Computed values

We ran GGA-PBEsol on Na2ZnTiTe4 (I-4) and found that its heat of formation is -0.57 eV atom⁻¹. We ran GGA-PBEsol on CsScSe2 (cesium scandium selenide) (C2/c, monoclinic) and found that its shear sound speed (polycrystalline) is 1.293 km s⁻¹ and its Debye temperature (elastic) is 130.2 K.